First-principles data

Compound  Case  Functional  Remark  Defect level (+1/0) above EV of silicon [eV]
nitrided SiO2 on Si(001)  Si dangling bond (backed by three Si, a model of the Pb1 centre) near the interface, 0.6 Å into the Si from interface 2  r2SCAN meta-GGA  one site in one model; one charge is only metastable; the same calculation in HSE06 failed its lab check  -0.37